C interstitial near the nitrided SiO2/4H-SiC interface on the polar faces, 1.2 Å into the amorphous SiO2 from interface 1, the Si face, (0001), of 4H-SiC against nitrided SiO2, bonded to 1 C + 1 H at charge +2, bonded to 1 C + 1 H + 2 Si at charge -2; DFT-HSE06 (remark: one site in one model; one charge is only metastable; the defect moves or rebonds away from this site; this method missed its lab check; includes rebonding); vertical level above valence band of 4H-SiC (charge -1 to 0) 1.47 eV; relaxation energy after the vertical transition (charge -1 to 0) 1.69 eV; mass-weighted displacement ΔQ between the charge states (0/-1) 11.3 amu^½ Å